Q: What does PBEsol give for Al7Ge2Si7 in P3m1?
A: The formation enthalpy is 0.3 eV/atom.